Calculated properties

aqueous Si-O bond scission in Si(NH₂)₃-OSiH₃, a silicon oxynitride cluster, by 2 HF, microsolvated by 3 additional H2O, c(preassociated etchant) = 1 mol/L, associative path / ωB97M-V/C-PCM//B3LYP-D4 (remark: this method missed its lab check; probably overstates the barrier, as another protonated group would leave first) / Gibbs free energy of activation ΔG‡ at 25 °C for the greatest climb from the reactants or any previously reached minimum: 71.0 kJ mol⁻¹ / log₁₀(k_TST/s⁻¹) per bond (25 °C, [preassociated etchant] = 1 M): 0.3
aqueous scission of the Si-Si bond in SiH(OH)-Si by HF together with H₃O⁺ on the edge of a 10-atom silicon cage terminated with H, a cluster model of Si (100), microsolvated by 3 additional H2O, c(preassociated etchant) = 1 mol/L, associative path / ωB97M-V/C-PCM//B3LYP-D4 (remark: this method missed its lab check) / Gibbs free energy of activation ΔG‡ at 25 °C for the greatest climb from the reactants or any previously reached minimum: 119.3 kJ mol⁻¹ / log₁₀(k_TST/s⁻¹) per bond (25 °C, [preassociated etchant] = 1 M): -8.1
aqueous oxidation of the Si-H bond of SiF3-H by peracetic acid with HF, 3 explicit H2O added, c(etchant) = 1 mol/L, etchant parts already associated, alternative path other than the lowest, multistep oxidation / LC-ωPBE-D3(BJ)/SMD//B3LYP-D4 (remark: this method missed its lab check) / Gibbs free energy of activation ΔG‡ at 25 °C for the greatest climb from the reactants or any previously reached minimum: 93.9 kJ mol⁻¹
Al–N bond cleavage in Al(OH)F(H₂O)-NHAl(OH)₂(H₂O) (a cluster model of AlN) by HF₂⁻ in aqueous solution, 3 extra explicit H2O, [etchant] = 1 M, incoming ligand coordinates to the metal first / r2SCAN-D4/SMD//B3LYP-D4 (remark: this method missed its lab check; rough, as its top isn't a saddle; the metal has fewer neighbors than in many solids, so may react far more easily than its film; the metal may hold too few waters; ωB97M-V's barriers on metals are below measured ones; forms with a further bridge, which can be much lower, were left out) / Gibbs free energy of activation ΔG‡ at 25 °C for the greatest climb from the reactants or any previously reached minimum: 39.3 kJ mol⁻¹ / log10 of the Eyring rate constant per bond (s⁻¹) at 25 °C and 1 M etchant: 5.9
the aqueous cleavage of the Si-N bond of SiF3-NHSiH3 (a cluster model of silicon nitride) by OH⁻, 4 further explicit waters, etchant at 1 mol/L, associative path / ωB97M-V/SMD//B3LYP-D4 (remark: this method missed its lab check; ωB97M-V's Si-N barriers are far below those from measured etch rates) / Gibbs free energy of activation ΔG‡ at 25 °C for the greatest climb from the reactants or any previously reached minimum: 59.9 kJ mol⁻¹ / log10 of the Eyring rate constant per bond (s⁻¹) at 25 °C and 1 M etchant: 2.3
the aqueous cleavage of the Si-Si bond of Si(SiH3)2(OH)-SiH3 (a cluster model of silicon) by OH⁻, 2 further explicit waters, etchant at 1 mol/L, associative path / r2SCAN-D4/SMD//B3LYP-D4 (remark: this method missed its lab check) / Gibbs free energy of activation ΔG‡ at 25 °C for the greatest climb from the reactants or any previously reached minimum: 60.0 kJ mol⁻¹ / log10 of the Eyring rate constant per bond (s⁻¹) at 25 °C and 1 M etchant: 2.3
the aqueous cleavage of the Si-H bond of SiH(OH)2-H by F⁻, 3 further explicit waters, etchant at 1 mol/L, associative path / ωB97M-V/SMD//B3LYP-D4 (remark: this method missed its lab check) / Gibbs free energy of activation ΔG‡ at 25 °C for the greatest climb from the reactants or any previously reached minimum: 73.9 kJ mol⁻¹ / log10 of the Eyring rate constant per bond (s⁻¹) at 25 °C and 1 M etchant: -0.1 / decimal logarithm of the second-order Eyring rate coefficient per bond in dm³ mol⁻¹ s⁻¹ at 25 °C and infinite dilution: -0.1
the aqueous cleavage of the Si-Cl bond of Si(SiH3)3-Cl (a cluster model of silicon after a halogen's etch) by HF, 1 further explicit water, etchant at 1 mol/L, associative path / ωB97M-V/SMD//B3LYP-D4 (remark: this method missed its lab check) / Gibbs free energy of activation ΔG‡ at 25 °C for the greatest climb from the reactants or any previously reached minimum: 42.2 kJ mol⁻¹ / log10 of the Eyring rate constant per bond (s⁻¹) at 25 °C and 1 M etchant: 5.4 / decimal logarithm of the second-order Eyring rate coefficient per bond in dm³ mol⁻¹ s⁻¹ at 25 °C and infinite dilution: 5.4